Sc<sub>2</sub>RuSn (P4/mmm); optPBE-vdW; formation energy from the elements -0.63 eV/atom
RbAlSiO<sub>4</sub> (I-4); r2SCAN; formation energy from the elements -3.05 eV/atom
Hf2MnRu (Fm-3m); rMS-RPBEl; formation energy from the elements -0.47 eV/atom
Ca<sub>6</sub>AgAuSn<sub>4</sub> (I4/mmm); LDA (remark: doubtful: it includes the strain energy of another functional's geometry); formation energy from the elements -0.71 eV/atom
In2AsSb (Pmm2); r2SCAN; formation energy from the elements -0.30 eV/atom
Hf2TiO6 (C2/m); PBEsol; formation energy from the elements -3.32 eV/atom
TaMoCSe<sub>2</sub> (P3m1); r2SCAN+rVV10; formation energy from the elements -0.63 eV/atom
KNa<sub>3</sub>Te<sub>2</sub> (P-4m2); r2SCAN+D4 (remark: doubtful: it includes the strain energy of another functional's geometry); formation energy from the elements -1.10 eV/atom
LaLuInF<sub>7</sub> (Amm2); BEEF-vdW (remark: doubtful: it includes the strain energy of another functional's geometry); formation energy from the elements -3.70 eV/atom
NbW<sub>2</sub>Ir<sub>3</sub> (P4/mmm); vdW-DF3-opt2; formation energy from the elements -0.38 eV/atom
NaZr<sub>2</sub>SbTe<sub>2</sub> (R-3m); r2SCAN; formation energy from the elements -1.01 eV/atom
MgCd<sub>3</sub>SeS<sub>3</sub> (Amm2); LDA; formation energy from the elements -0.85 eV/atom
AgTaSe3 (Cmcm); BEEF-vdW (remark: doubtful: it includes the strain energy of another functional's geometry); formation energy from the elements -0.48 eV/atom
AgSiP (R3m); PBEsol; formation energy from the elements -0.03 eV/atom
VTaO<sub>5</sub> (C2/c); rSCAN (remark: doubtful: it includes the strain energy of another functional's geometry); formation energy from the elements -2.81 eV/atom
Ca<sub>6</sub>SnO<sub>8</sub> (Fm-3m); r2SCAN; formation energy from the elements -2.98 eV/atom
Mg<sub>2</sub>AgAu<sub>4</sub> (I4/mmm); HSE06; formation energy from the elements -0.32 eV/atom
MgCdSc<sub>8</sub>Zr<sub>2</sub> (I4/mmm); r2SCAN; formation energy from the elements -0.04 eV/atom
In<sub>4</sub>Al<sub>2</sub>NSb<sub>5</sub> (Pm); r2SCAN; formation energy from the elements -0.08 eV/atom
FeIrRhGe (F-43m); RPA@PBEsol (remark: doubtful: it includes the strain energy of another functional's geometry); formation energy from the elements -0.24 eV/atom
MgHfO<sub>3</sub> (R32); WC (remark: doubtful: it includes the strain energy of another functional's geometry); formation energy from the elements -3.08 eV/atom
MgNbZnNi (F-43m); LDA; formation energy from the elements -0.08 eV/atom
Be<sub>4</sub>CdS<sub>5</sub> (I-4m2); PBEsol; formation energy from the elements -0.97 eV/atom
MnRh (Pm-3m); r2SCAN; formation energy from the elements -0.44 eV/atom
NbS (P-6m2); LDA; formation energy from the elements -1.23 eV/atom
Mo<sub>5</sub>S<sub>2</sub>Se<sub>6</sub>Te<sub>2</sub> (P3m1); LDA (remark: doubtful: it includes the strain energy of another functional's geometry); formation energy from the elements -0.42 eV/atom
Al3AsSb2 (P-3m1); HSE06 (remark: doubtful: it includes the strain energy of another functional's geometry); formation energy from the elements -0.08 eV/atom
Sr3In4 (Immm); optB88-vdW (remark: doubtful: it includes the strain energy of another functional's geometry); formation energy from the elements -0.47 eV/atom
LiAg2Ga3O6 (C2/m); PBEsol; formation energy from the elements -1.47 eV/atom
TiAuZn (P6<sub>3</sub>/mmc); MS2 (remark: doubtful: it includes the strain energy of another functional's geometry); formation energy from the elements -0.37 eV/atom
KLiS (P6<sub>3</sub>/mmc); HSE06; formation energy from the elements -1.27 eV/atom
CaMg3 (P63/mmc); PET-OMAD-S (machine-learned potential); formation energy from the elements -0.06 eV/atom